O vacancy at the 180° domain boundary on the (010) plane in polar Pca2₁ HfO2, with the tetragonal pattern kept and the polar layers in register, at +1% biaxial strain across the polar axis, charge +2, defect at (0.25, 0.75, 0.25) of the non-polar parent's cell, 3-fold O site, one defect per 53 Å² of wall, wall moving with oxygen staying in its cation tetrahedron; LDA on r2SCAN+rVV10 geometries (remark: not checked against measurements; may be far too low, as this method favours a form midway through the step); domain-wall motion barrier without the defect, for the same wall area 0.255 eV